DFT results

rev-vdW-DF2//r²SCAN+rVV10 gives the reaction O-H* + SiMe2(nOct)(NMe2) → O-SiMe2(nOct)* + HNMe2 (SiMe2(nOct)(NMe2) = (dimethylamino)dimethyl(octyl)silane) on amorphous HfO2 with 6.7 OH per nm² (2.39 nm² cell) (remark: r2SCAN+rVV10 missed its lab check on barriers; a lower path may exist; one patch of a glass that a learned potential made) a transition-state level, with the zero of energy at the separated reactants of -0.14 eV.